Calculated properties

Ce-doped tetragonal ZrO2 (P42/nmc) with 6.25% of the cation sites substituted, clamped to the polar phase's (001) plane at 0% biaxial strain, in its own lowest orientation, one quasi-random Zr30Ce2O64 cell
functional: HSE06 on r2SCAN+rVV10 geometries
remark: not checked against measurements
calculated band gap (counting any defect levels): 4.27 eV

polar orthorhombic (Pca21) HfO2 with Gd on 3.12% of the cation sites and Nb on 3.12% of the cation sites, stress-free, one quasi-random Hf30GdNbO64 cell
functional: DFT-HSE06
remark: not checked against measurements; 4f levels left out
calculated band gap (counting any defect levels): 4.76 eV

vacancy-compensated La-doped Pca2₁ HfO2, La on 6.25% of cation sites and vacancies on 1.56% of O sites, (111) film at -2% biaxial strain, one quasi-random Hf30La2O63 cell
functional: HSE06 on r2SCAN+rVV10 geometries
remark: not checked against measurements
calculated band gap (counting any defect levels): 5.06 eV

monoclinic (P21/c) HfO2 with Si on 6.25% of the cation sites and Ce on 6.25% of the cation sites, stress-free, one quasi-random Hf28Si2Ce2O64 cell
functional: DFT-HSE06
remark: not checked against measurements
calculated band gap (counting any defect levels): 4.12 eV

vacancy-compensated Ca-doped Pca2₁ ZrO2, Ca on 3.12% of cation sites and vacancies on 1.56% of O sites, (001) film at +3% biaxial strain, one quasi-random Zr31CaO63 cell, uniform polarization reversal with the polar and spacer layers swapping roles
functional: HSE06 on r2SCAN+rVV10 geometries
calculated band gap (at the transition state): 5.05 eV

rock salt AlN with In on 50% of the cation sites, stress-free, one quasi-random Al24In24N48 cell
functional: DFT-r2SCAN
remark: the same calculation in HSE06 missed its lab check
calculated band gap (counting any defect levels): 2.08 eV

O-deficient orthorhombic Pca2_1 HfO2 with uncompensated vacancies on 3.12% of the O sites, (001) film at +2% biaxial strain, Hf32O62 cell
functional: DFT (LDA)
remark: not checked against measurements
calculated band gap (counting any defect levels): 1.21 eV

cation-anion co-doped m-HfO2 (P21/c), Gd on 3.12% of cation sites, F on 1.56% of anion sites, stress-free, one quasi-random Hf31GdO63F cell
functional: HSE06 on r2SCAN+rVV10 geometries
remark: not checked against measurements; 4f levels left out
calculated band gap (counting any defect levels): 5.73 eV

Er-substituted m-phase Hf0.5Zr0.5O2 (P21/c) with an Er cation fraction of 12.5% and a compensating O-vacancy fraction of 3.12%, stress-free, one quasi-random Hf14Zr14Er4O62 cell
functional: DFT (LDA)
remark: not checked against measurements; 4f levels left out
calculated band gap (counting any defect levels): 3.54 eV

vacancy-compensated Ba-doped Pca2₁ ZrO2, Ba on 3.12% of cation sites and vacancies on 1.56% of O sites, stress-free, one quasi-random Zr31BaO63 cell
functional: DFT-PBEsol
remark: not checked against measurements
calculated band gap (counting any defect levels): 3.69 eV

perovskite phase of KTaO3, (001) film at 0% biaxial strain, space group Pm-3m
functional: DD-PBE0 on r2SCAN+rVV10 geometries
remark: not checked against measurements
calculated band gap: 3.76 eV

wurtzite GaN with 8.33% Ca and 8.33% Si on the cation sublattice, stress-free, one quasi-random Ga40Ca4Si4N48 cell
functional: DFT-HSE06
remark: this method missed its lab check
calculated band gap (counting any defect levels): 2.92 eV

polar orthorhombic (Pca21) Hf0.75Zr0.25O2 with uncompensated vacancies on 1.56% of the O sites, stress-free, one quasi-random Hf24Zr8O63 cell, uniform polarization reversal with the polar and spacer layers swapping roles
functional: HSE06 on r2SCAN+rVV10 geometries
remark: another path to the same state is lower
calculated band gap (at the transition state): 2.43 eV

NaCl-type GaN with 25% Mg and 12.5% Nb substitution on the cation sublattice, stress-free, one quasi-random Ga30Mg12Nb6N48 cell
functional: HSE06 on r2SCAN+rVV10 geometries
remark: this method missed its lab check
calculated band gap (counting any defect levels): 2.56 eV

antipolar orthorhombic (Pbca) ZrO2 with Ge on 9.38% of the cation sites, stress-free, one quasi-random Zr29Ge3O64 cell
functional: DFT (LDA)
remark: not checked against measurements
calculated band gap (counting any defect levels): 3.22 eV

Hf0.5Zr0.5O2 with the monoclinic P21/c structure and dual cation substitution by Ge (6.25%) and Ti (6.25%), stress-free, one quasi-random Hf14Zr14Ge2Ti2O64 cell
functional: DFT-HSE06
remark: not checked against measurements
calculated band gap (counting any defect levels): 4.72 eV